HSE06 (partly with r2SCAN force constants) + T-matrix gives interstitial B in diamond cubic Si [Fd-3m] (charge -1) (remark: not checked against measurements; rough, as its electronic state depends on the k-points) a lowest resonant phonon-scattering frequency (sharp or broad, from the scattering phase shifts) of 3.1 THz.